At the MACE-MPA-0 (machine-learned potential) level, AgLuOSe in P4/nmm (remark: without LO-TO splitting) shows a highest-frequency Γ mode without LO–TO splitting of 447 1/cm.
At the r²SCAN level, CdGeK$_2$S$_4$ in C2 (remark: without LO-TO splitting) shows a highest-frequency Γ mode without LO–TO splitting of 384 1/cm.
According to PBEsol, TiRuCoP2 in I-4m2 (remark: without LO-TO splitting) has a highest-frequency Γ mode without LO–TO splitting of 572 1/cm.
At the r²SCAN level, HgZnSe2 in Cm (at 1 GPa) (remark: without LO-TO splitting) shows a highest-frequency Γ mode without LO–TO splitting of 219 1/cm.
At the HSE06 level, AgRuZn$_2$ in P4/mmm (keeping the RuCuZn$_2$ lattice) (remark: without LO-TO splitting) shows a highest-frequency Γ mode without LO–TO splitting of 277 1/cm.
According to PBEsol, As$_3$PSc$_4$ in Cmmm (uniaxially strained by -1.5% along [010]) (remark: without LO-TO splitting) has a highest-frequency Γ mode without LO–TO splitting of 322 1/cm.
At the rVV10 level, S$_2$Se$_2$TaW in P3m1 (biaxial ε$_∥$ = +3%, (0001) plane) (remark: without LO-TO splitting) shows a highest-frequency Γ mode without LO–TO splitting of 368 1/cm.
According to r²SCAN+D3(BJ), Cl$_3$Ge in R$\bar{3}$ (remark: without LO-TO splitting) has a highest-frequency Γ mode without LO–TO splitting of 429 1/cm.
According to HSE06, Ca$_2$CuLa in P4mm (remark: without LO-TO splitting) has a highest-frequency Γ mode without LO–TO splitting of 149 1/cm.
According to HSE06, HfPd$_6$Zn in P4/mmm (remark: without LO-TO splitting) has a highest-frequency Γ mode without LO–TO splitting of 203 1/cm.
At the PET-OMat-S (machine-learned potential) level, D1a MoNi$_4$ (remark: without LO-TO splitting) shows a highest-frequency Γ mode without LO–TO splitting of 251 1/cm.
At the HSE06 level, Pt2Mo-type MoNi$_2$ in Immm (-4.5% (001) biaxial strain, out-of-plane dimension fixed) (remark: without LO-TO splitting) shows a highest-frequency Γ mode without LO–TO splitting of 323 1/cm.
At the SevenNet-l3i5 (machine-learned potential) level, CoPt2Ni in P2/m (remark: without LO-TO splitting) shows a highest-frequency Γ mode without LO–TO splitting of 269 1/cm.
At the PET-MAD-S 1.6 (machine-learned potential) level, NbSiW in Pmmn (remark: doubtful: it relaxed to a cell whose proportions differ from the given one's by over 8%; without LO-TO splitting) shows a highest-frequency Γ mode without LO–TO splitting of 404 1/cm.
According to r²SCAN, RbCdBiF6 in P312 (remark: without LO-TO splitting) has a highest-frequency Γ mode without LO–TO splitting of 424 1/cm.
According to PBEsol, tantalum monoboride in Cmcm (+4.5% [100]/[010] shear strain) (remark: without LO-TO splitting) has a highest-frequency Γ mode without LO–TO splitting of 609 1/cm.
At the PET-OMAD-S (machine-learned potential) level, MgGeP2O8 in C2/m (remark: without LO-TO splitting) shows a highest-frequency Γ mode without LO–TO splitting of 1213 1/cm.
According to MACE-MPA-0 (machine-learned potential), FePSe in Pmn2$_1$ (remark: doubtful: it relaxed to a cell whose proportions differ from the given one's by over 8%; without LO-TO splitting) has a highest-frequency Γ mode without LO–TO splitting of 338 1/cm.
According to PBEsol, AlCsSe$_3$ in Cc (biaxial ε$_∥$ = +1.6%, (001) plane) (remark: without LO-TO splitting) has a highest-frequency Γ mode without LO–TO splitting of 396 1/cm.
According to r²SCAN, In2Al2P3Sb in R3m (remark: without LO-TO splitting) has a highest-frequency Γ mode without LO–TO splitting of 436 1/cm.
At the r²SCAN level, BrF$_3$Sn$_2$ in Cmcm (keeping the Sn$_2$F$_3$I lattice) (remark: without LO-TO splitting) shows a highest-frequency Γ mode without LO–TO splitting of 411 1/cm.
According to r²SCAN, antiperovskite InNTi$_3$ (biaxial ε$_∥$ = -1%, (001) plane) (remark: without LO-TO splitting) has a highest-frequency Γ mode without LO–TO splitting of 592 1/cm.
At the PBEsol level, V2MoCr in #216 (biaxially strained by +3% in the (001) plane) (remark: without LO-TO splitting) shows a highest-frequency Γ mode without LO–TO splitting of 296 1/cm.
At the HSE06 level, ScTaC2 in R-3m (remark: without LO-TO splitting) shows a highest-frequency Γ mode without LO–TO splitting of 740 1/cm.
At the PBEsol level, O$_2$Rb$_2$Zn in Ibam (keeping the K$_2$ZnO$_2$ lattice) (remark: without LO-TO splitting) shows a highest-frequency Γ mode without LO–TO splitting of 513 1/cm.
According to r²SCAN, IrMgNbRu in F$\bar{4}$3m (remark: without LO-TO splitting) has a highest-frequency Γ mode without LO–TO splitting of 332 1/cm.
At the r²SCAN level, Cd$_2$HgSe$_3$ in Cc (remark: without LO-TO splitting) shows a highest-frequency Γ mode without LO–TO splitting of 187 1/cm.
At the r²SCAN level, CdGeRb$_2$Se$_4$ in I$\bar{4}$2m (remark: without LO-TO splitting) shows a highest-frequency Γ mode without LO–TO splitting of 271 1/cm.
According to PBEsol, Ba3In4O9 in R-3 (remark: without LO-TO splitting) has a highest-frequency Γ mode without LO–TO splitting of 667 1/cm.
According to MACE-MPA-0 (machine-learned potential), CdMg$_3$O$_4$ in P$\bar{4}$m2 (remark: without LO-TO splitting) has a highest-frequency Γ mode without LO–TO splitting of 579 1/cm.
According to PET-OMat-S (machine-learned potential), InIrLiTa in F$\bar{4}$3m (remark: without LO-TO splitting) has a highest-frequency Γ mode without LO–TO splitting of 393 1/cm.
According to r²SCAN, Ge$_2$La$_2$Se in R$\bar{3}$m (+2.25% [0001]/[11$\bar{2}$0] shear strain) (remark: without LO-TO splitting) has a highest-frequency Γ mode without LO–TO splitting of 173 1/cm.